Computed values

r2SCAN+rVV10 gives In3AsS3 (Cm) a highest principal lattice thermal conductivity (LTC) at 300 K from an r2SCAN phonon BTE calculation of 3.72 W/m·K. hybrid DFT (HSE06) gives sodium monophosphide (P212121, orthorhombic) a computed direct gap E_g^dir of 1.63 eV. r2SCAN+rVV10 gives a (10-11)-oriented surface of BaMg5As4 (P-3m1, trigonal) an E_surf of 0.72 J m-2. DFT (r2SCAN) gives Zr2Co2Ga (Immm, orthorhombic) a magnetic moment of 0.31 μB/atom. DFT (r2SCAN) gives Pd3B (Pnma, orthorhombic) a formation enthalpy of -0.27 eV per atom. Boltzmann equation in r2SCAN, with Si's mass set to 69.7 gives wurtz-stannite Cu2CdSiS4 (temperature: 300, mass of: Si, mass: 69.7) a relative coherence contribution to the lattice thermal conductivity at 300 K (BTE, r2SCAN, one element's mass changed) of 3.11 %, a Γ_4ph/Γ_total of heat-carrying phonons at 300 K (r2SCAN, BTE, mass of one element changed) of 14.5 %, a Λ_50 at 300 K (phonon BTE, r2SCAN, mass of one element changed) of 135.8 nm, a BTE-calculated LTC along the a axis at 300 K using r2SCAN with one element assigned a different mass of 4.37 W/m·K, a b-direction κ_ph at 300 K from the Peierls–Boltzmann equation at the r²SCAN level, with one element assigned a different atomic mass of 3.50 W/m·K and a lattice thermal conductivity along the c axis at 300 K (BTE, r2SCAN, one element's mass modified) of 4.57 W/m·K. hybrid DFT (HSE06) predicts that chalcopyrite cadmium silicon arsenide has a computed direct gap E_g^dir of 1.43 eV. In the lab, it shows a band gap of 1.52 eV. BSE on r2SCAN predicts that Ba4SrO5 (I4/m, tetragonal) has an O K-edge linear dichroism of 0.55 Mb and a redshift of the first oxygen K-edge peak from the conduction band onset by the Bethe-Salpeter equation of -0.7 eV. DFT (r2SCAN) gives Ba3IrO5 (Immm, orthorhombic) a crystal density of 7.57 g/cm3, an energy relative to the most stable decomposition products of 21 meV atom⁻¹, an E_coh of 5.32 eV per atom and a density of states at the Fermi energy of 0.24 per eV per atom. the Bethe-Salpeter equation (on r2SCAN's bands, from HSE06's gap) predicts that Li4Sr3Si2N6 (C2/m, monoclinic) (gap: HSE06) has an optical gap (first bright exciton, based on the HSE06 fundamental gap) of 2.89 eV. DFT (r2SCAN) gives Ta3GeC2 (P63/mmc) a root mean square Fermi velocity of 5.59 10⁵ m/s, a plasma frequency along the a axis of 4.84 eV, a Drude plasma frequency for E ∥ b of 4.84 eV and a c-axis plasma frequency of 4.60 eV. HSEsol gives SrSn3Se4 (Pm, monoclinic) a magnetic moment of 0.00 μB/atom.